Formula, Space group, Method, Mean altermagnetic splitting in HSE06 [eV]
Bi2Mn2O3Se2, #139, HSE06, 0.632
Al2O4V, #91, HSE06, 0.014